DFT results

- Cl₂MoP₂Re [Cm], (100)-plane biaxial strain: -1.5%: PBE DOS within ~0.2 eV of E_F 0.477 states/eV per atom
- TiV₂ [Fd3̄m]: WC DOS within ~0.2 eV of E_F 2.724 states/eV per atom
- HfN₂W [P6̄m2], (0001)-plane biaxial strain: -2.4%: PW91 DOS within ~0.2 eV of E_F 0.197 states/eV per atom, Fermi velocity averaged over the Fermi surface 3.134 10⁵ m/s
- Ag₂CdMg [P4/mmm]: PBE DOS within ~0.2 eV of E_F 0.263 states/eV per atom
- SeSnTe, nanosheet: PBE DOS within ~0.2 eV of E_F 0.388 states/eV per atom
- Pt2Ti2GeSi3 [Pm], on the lattice of Pt2Ni2GeSi3: r²SCAN+rVV10 DOS within ~0.2 eV of E_F 0.473 states/eV per atom
- Ag [C2/m], (001)-plane biaxial strain: +2.4%, cell clamped out of plane: WC DOS within ~0.2 eV of E_F 0.285 states/eV per atom, Fermi velocity averaged over the Fermi surface 13.65 10⁵ m/s
- C₄GeSi₃ [Pmm2]: LDA DOS within ~0.2 eV of E_F 0.184 states/eV per atom
- Ag₂BaPb [R3̄m], using the BaAg₂Ga cell parameters: PBE DOS within ~0.2 eV of E_F 0.403 states/eV per atom, Fermi velocity averaged over the Fermi surface 6.973 10⁵ m/s
- Se₄TiZr [I4̄m2], (001)-plane biaxial strain: +3%: GFN1-xTB (tight binding) DOS within ~0.2 eV of E_F 0.566 states/eV per atom, E_strained − E_unstrained 22.70 meV atom⁻¹, mean biaxial stress (tension positive) 4.775 GPa
- BiSb [P4/mmm], started as P4/mmm: PBEsol DOS within ~0.2 eV of E_F 0.562 states/eV per atom
- N₄TiV₂W [Pmm2], (001)-plane biaxial strain: +1.6%, cell clamped out of plane: WC DOS within ~0.2 eV of E_F 0.143 states/eV per atom
- cubic antiperovskite CInMn₃: PBE DOS within ~0.2 eV of E_F 1.049 states/eV per atom, spin polarization P close to the Fermi level -54.63 %, max. atomic spin moment m_s 2.079 Bohr magnetons
- CoPtRuSi₆ [Imm2], (100)-plane biaxial strain: -0.5%: PBE DOS within ~0.2 eV of E_F 0.360 states/eV per atom, E_strained − E_unstrained 0.451 meV atom⁻¹, mean biaxial stress (tension positive) -0.958 GPa
- AsIn₂SbSc₄ [P4/mmm]: PBEsol DOS within ~0.2 eV of E_F 0.876 states/eV per atom
- PbNi2O3 [Cmmm], at 2 GPa: r²SCAN DOS within ~0.2 eV of E_F 0.391 states/eV per atom, spin polarization P close to the Fermi level -33.93 %, max. atomic spin moment m_s 0.574 Bohr magnetons
- Co₂IrTa [P4/mmm], pressurized to 10 GPa: LDA (VWN) DOS within ~0.2 eV of E_F 0.779 states/eV per atom, Fermi velocity averaged over the Fermi surface 3.292 10⁵ m/s
- BiFe₃GaMn₃ [P6̄m2]: SCAN DOS within ~0.2 eV of E_F 0.673 states/eV per atom, spin polarization P close to the Fermi level -29.65 %, max. atomic spin moment m_s 2.527 Bohr magnetons
- AlBi₂N₃ [P3̄m1], pressurized to 3 GPa: PBE DOS within ~0.2 eV of E_F 0.162 states/eV per atom
- rutile-type IrO₂, [110] axis strained uniaxially by -2%: r²SCAN DOS within ~0.2 eV of E_F 0.466 states/eV per atom, E_strained − E_unstrained 6.736 meV atom⁻¹, applied uniaxial stress (σ > 0 for tension) -10.29 GPa
- MoReS₄, nanosheet, biaxial strain ε_∥ = +0.8%: r²SCAN (remark: doubtful: the average over energy may be far from the value at the Fermi level itself, and can even change the other way) DOS within ~0.2 eV of E_F 0.550 states/eV per atom
- PbGe3 [P3m1]: rSCAN DOS within ~0.2 eV of E_F 0.145 states/eV per atom
- MoW [Cmmm]: LDA DOS within ~0.2 eV of E_F 0.553 states/eV per atom, Fermi velocity averaged over the Fermi surface 7.908 10⁵ m/s
- As₂W [C2/m], [100] axis strained uniaxially by +3%: r²SCAN DOS within ~0.2 eV of E_F 0.416 states/eV per atom